{"compound": "GaAs", "system": "lithium–copper defect pair (Li_{i}–Cu_{Ga}), charge -1, C3v symmetry, local vibrational mode: the highest of 2, mainly a stretch of Cu-Li", "method": "RPBE at r2SCAN's lattice", "vibrational wavenumber in the harmonic approximation using a cell with 64 sites and a single k point [cm-1]": 378}